DFT results

1. RhNi₃La₂Si₄ (space group P4̄m2): r2SCAN average Bader charge of La 1.52 e, average Bader charge of Ni -0.62 e, average Bader charge of Rh -1.08 e, average Bader charge of Si -0.02 e
2. CaGa2Ge2 (space group P-3m1): r2SCAN average Bader charge of Ca 1.40 e, average Bader charge of Ga 0.32 e, average Bader charge of Ge -1.02 e
3. KRbSi₂O₅ (space group P2₁/c): r2SCAN average Bader charge of Rb 0.89 e, average Bader charge of K 0.86 e, average Bader charge of Si 3.32 e, average Bader charge of O -1.68 e
4. PaLiGeS₄ (space group Imma): r2SCAN average Bader charge of Li 0.91 e, average Bader charge of Pa 2.34 e, average Bader charge of Ge 0.95 e, average Bader charge of S -1.05 e
5. ZnMoO4 (space group P21/c): r2SCAN average Bader charge of Zn 1.46 e, average Bader charge of Mo 2.77 e, average Bader charge of O -1.06 e
6. Ag2CuAlO4 (space group P2/m): r2SCAN+U average Bader charge of Ag 0.54 e, average Bader charge of Cu 1.40 e, average Bader charge of Al 2.58 e, average Bader charge of O -1.27 e
7. LaYPt (space group P4/nmm): r2SCAN average Bader charge of La 1.10 e, average Bader charge of Y 1.51 e, average Bader charge of Pt -2.61 e
8. PtCrZr₂ (space group P4/mmm): r2SCAN average Bader charge of Zr 1.29 e, average Bader charge of Cr -0.78 e, average Bader charge of Pt -1.79 e
9. TiNiAsO₆ (space group P3̄1c): r2SCAN+U average Bader charge of Ni 1.47 e, average Bader charge of Ti 2.39 e, average Bader charge of As 2.88 e, average Bader charge of O -1.12 e
10. C12H9InO6 (space group Pmc21): r2SCAN+rVV10 average Bader charge of In 2.05 e, average Bader charge of H 0.26 e, average Bader charge of C 0.26 e, average Bader charge of O -1.26 e
11. PuInPbBr₆ (space group P3̄1c): r2SCAN+U average Bader charge of Pb 1.22 e, average Bader charge of In 0.79 e, average Bader charge of Pu 1.94 e, average Bader charge of Br -0.66 e
12. YSeF (space group R-3m): r2SCAN average Bader charge of Y 2.14 e, average Bader charge of Se -1.32 e, average Bader charge of F -0.83 e